DFT results

Calculations on rutile-type TiO2 with 1 Be and 2 Sb substituted on the Ti sublattice per 8-formula-unit cell (lowest-energy arrangement identified, unstressed, P1, a ≤ b in the ideal rutile setting, single-domain constant-strain response at 0 K) with LDA (remark: the same calculation in r2SCAN+rVV10 missed its lab check; the rutile cell is partly reconstructed; the cell is polar, so this may be a frozen ferroelectric's response; undoped rutile TiO2 comes out much too soft) yield a directionally averaged static relative permittivity ε_r of 35.1, a total (electronic + ionic) dielectric constant along a of 32.4, a b-axis static dielectric constant of 37.4 and a zero-frequency relative permittivity for E ∥ c of 35.6. With r2SCAN+rVV10, we obtain for vacancy-compensated Cd-doped ZrO2 (monoclinic, P21/c) with 3.12% Cd on cation sites and 1.56% vacancies on O sites (fully relaxed, single Zr31CdO63 SQS) a mean static dielectric constant at fixed strain of 19.6, a lowest principal static dielectric constant at constant strain of 16.1, an ε_2^S (static, ε_1^S ≤ ε_2^S ≤ ε_3^S, principal values) of 20.6 and a largest principal static dielectric constant at fixed strain of 21.9. With LDA, we obtain for polar orthorhombic HfO2 (space group 29) with cation-site Al at 6.25% and compensating O vacancies on 1.56% of the O sublattice ((111) film, 0% biaxial strain, one Hf30Al2O63 SQS) (remark: not checked against measurements) a mean static dielectric constant at fixed strain of 23.0, a static relative permittivity ε_r along the film normal at constant strain of 24.5, a tr(ε_∞)/3 of 5.05, a static dielectric tensor component ε_11 at fixed strain, with 1 along the long axis a of 19.6, a static dielectric tensor component ε_22 at constant strain of 23.5 and a static dielectric constant along the polar c axis at fixed strain of 25.8. With LDA, we obtain for tetragonal (P42/nmc) HfO2 with Mg on 3.12% of the cation sites and compensating vacancies on 1.56% of the O sites (stress-free, one quasi-random Hf31MgO63 cell) (remark: the same calculation in r2SCAN+rVV10 missed its lab check; the cell is held, and may deform if free; linear only in small fields) a mean static dielectric constant at fixed strain of 58.6, a lowest principal static dielectric constant at constant strain of 19.1, an ε_2^S (static, ε_1^S ≤ ε_2^S ≤ ε_3^S, principal values) of 78.2 and a largest principal static dielectric constant at fixed strain of 78.4. With HSE, we obtain for Te-doped monoclinic Hf0.5Zr0.5O2 (P21/c) with 6.25% of cation sites substituted (fully relaxed, single Hf15Zr15Te2O64 SQS) a mean static dielectric constant at fixed strain of 18.9, a lowest principal static dielectric constant at constant strain of 16.3, an ε_2^S (static, ε_1^S ≤ ε_2^S ≤ ε_3^S, principal values) of 19.8 and a largest principal static dielectric constant at fixed strain of 20.6. Calculations on Mg-doped SrHfO3 perovskite (1 Mg replacing Sr per 8 f.u.) (stress-free, space group Pm, pseudocubic axes a ≤ b ≤ c, single domain at 0 K and fixed strain) with GGA-PBEsol (remark: the same calculation in r2SCAN+rVV10 missed its lab check) yield a directionally averaged static relative permittivity ε_r of 27.2, a total (electronic + ionic) dielectric constant along a of 27.2, a b-axis static dielectric constant of 27.4 and a zero-frequency relative permittivity for E ∥ c of 26.9. Calculations on polar orthorhombic Hf0.5Zr0.5O2 with Ge substituting for 18.8% of the cations (fully relaxed, single Hf13Zr13Ge6O64 SQS) with GGA-PBEsol (remark: the polar phase is strongly distorted; the cell is held, and may deform if free) yield a mean static dielectric constant at fixed strain of 35.1, a static dielectric tensor component ε_11 at fixed strain, with 1 along the long axis a of 20.4, a static dielectric tensor component ε_22 at constant strain of 39.3 and a static dielectric constant along the polar c axis at fixed strain of 45.8. Calculations on polar orthorhombic ZrO2 (space group 29) with cation-site Sb at 18.8% and compensating O vacancies on 4.69% of the O sublattice (fully relaxed, single Zr26Sb6O61 SQS) with HSE yield a mean static dielectric constant at fixed strain of 27.4, a static dielectric tensor component ε_11 at fixed strain, with 1 along the long axis a of 24.1, a static dielectric tensor component ε_22 at constant strain of 28.7 and a static dielectric constant along the polar c axis at fixed strain of 29.6. With HSE, we obtain for tetragonal P42/nmc HfO2 with Sc and Nb substituting 6.25% and 6.25% of the cations, respectively (fully relaxed, single Hf28Sc2Nb2O64 SQS) (remark: the same calculation in r2SCAN+rVV10 missed its lab check; the tetragonal cell is distorted, and is tetragonal only on average; the cell is held, and may deform if free; linear only in small fields; functionals disagree widely) a mean static dielectric constant at fixed strain of 29.6, a lowest principal static dielectric constant at constant strain of 17.5, an ε_2^S (static, ε_1^S ≤ ε_2^S ≤ ε_3^S, principal values) of 22.7 and a largest principal static dielectric constant at fixed strain of 48.6. Calculations on Mg-doped rutile TiO2 with 1 Mg replacing Ti and 1 O vacancy per 16 formula units (minimum-energy arrangement among those tried, cell and ions relaxed to zero stress, Cm, a ≤ b along the undistorted rutile axes, single-domain state, fixed cell, 0 K) with r2SCAN+rVV10 with PBEsol's Born charges and ε∞ (remark: this method missed its lab check; the cell is polar, so this may be a frozen ferroelectric's response; undoped rutile TiO2 comes out much too soft) yield a directionally averaged static relative permittivity ε_r of 245, a total (electronic + ionic) dielectric constant along a of 187, a b-axis static dielectric constant of 187 and a zero-frequency relative permittivity for E ∥ c of 362. With r²SCAN, we obtain for polar orthorhombic (Pca21) HfO2 with Zr on 25% of the cation sites, with the dopants filling adjacent cation planes in turn, normal to the polar phase's a axis (stress-free, Hf24Zr8O64 cell) a mean static dielectric constant at fixed strain of 22.6, a static dielectric tensor component ε_11 at fixed strain, with 1 along the long axis a of 19.8, a static dielectric tensor component ε_22 at constant strain of 24.7 and a static dielectric constant along the polar c axis at fixed strain of 23.2. Calculations on vacancy-compensated Yb-doped ZrO2 (monoclinic, P21/c) with 12.5% Yb on cation sites and 3.12% vacancies on O sites (fully relaxed, single Zr28Yb4O62 SQS) with LDA yield a mean static dielectric constant at fixed strain of 18.4, a lowest principal static dielectric constant at constant strain of 15.7, an ε_2^S (static, ε_1^S ≤ ε_2^S ≤ ε_3^S, principal values) of 19.4 and a largest principal static dielectric constant at fixed strain of 20.2. Calculations on tetragonal ZrO2 (P42/nmc) whose cation sites are 6.25% Gd and 6.25% Ga and whose O sites are 3.12% vacant for charge compensation (fully relaxed, single Zr28Gd2Ga2O62 SQS) with r²SCAN (remark: the same calculation in r2SCAN+rVV10 missed its lab check) yield a mean static dielectric constant at fixed strain of 32.5, a lowest principal static dielectric constant at constant strain of 29.3, an ε_2^S (static, ε_1^S ≤ ε_2^S ≤ ε_3^S, principal values) of 30.8 and a largest principal static dielectric constant at fixed strain of 37.5. With GGA-PBEsol, we obtain for O-deficient t-HfO2 (P42/nmc) with 3.12% of O sites vacant and uncompensated (epitaxially constrained to the polar phase's +2% biaxially strained (111) plane, in its own most stable orientation, Hf32O62 cell) (remark: the same calculation in r2SCAN+rVV10 missed its lab check; the tetragonal cell is distorted, and is tetragonal only on average) a mean static dielectric constant at fixed strain of 38.3, a strain-clamped static relative permittivity normal to the film, c axis at about 55° to the normal of 32.1, a lowest principal static dielectric constant at constant strain of 20.3, an ε_2^S (static, ε_1^S ≤ ε_2^S ≤ ε_3^S, principal values) of 39.5 and a largest principal static dielectric constant at fixed strain of 55.0. Calculations on vacancy-compensated Ga-doped Hf0.75Zr0.25O2 (monoclinic, P21/c) with 6.25% Ga on cation sites and 1.56% vacancies on O sites (fully relaxed, single Hf23Zr7Ga2O63 SQS) with LDA yield a mean static dielectric constant at fixed strain of 17.9, a lowest principal static dielectric constant at constant strain of 15.0, an ε_2^S (static, ε_1^S ≤ ε_2^S ≤ ε_3^S, principal values) of 18.6 and a largest principal static dielectric constant at fixed strain of 20.1. With GGA-PBEsol, we obtain for tetragonal (P42/nmc) Hf0.5Zr0.5O2 with Y on 3.12% of the cation sites and Ta on 3.12% of the cation sites (stress-free, one quasi-random Hf15Zr15YTaO64 cell) (remark: the same calculation in r2SCAN+rVV10 missed its lab check; functionals disagree widely) a mean static dielectric constant at fixed strain of 83.0, a lowest principal static dielectric constant at constant strain of 19.5, an ε_2^S (static, ε_1^S ≤ ε_2^S ≤ ε_3^S, principal values) of 109.0 and a largest principal static dielectric constant at fixed strain of 120.5.